At the PET-MAD-S 1.6 (machine-learned potential) level, a neutral Zr vacancy in ZrPt5As (P4/mmm) (28-atom cell, from the pure elements) shows a ΔE_f of 4.6 eV.
At the PET-OMat-S (machine-learned potential) level, Vac_Sc^{0} (8-fold site) in rhombohedral Sc4IrCu2Zn (R-3m) (supercell size: 32 atoms, reference: pure elements) shows a ΔE_f of 2.4 eV.